Calculated properties

Calculations on ordered Zr$_{0.5}$Ti$_{0.5}$Si (#26) (+1% uniaxial strain along [001]) with PET-OMat-S (machine-learned potential) yield an energy relative to the unstrained cell of 0.806 meV/atom and a uniaxial stress, positive in tension of 1.534 GPa. Calculations on wurtzite InN (-0.5% uniaxial strain along [0001]) with PBEsol yield an energy relative to the unstrained cell of 0.263 meV/atom and a uniaxial stress, positive in tension of -0.858 GPa.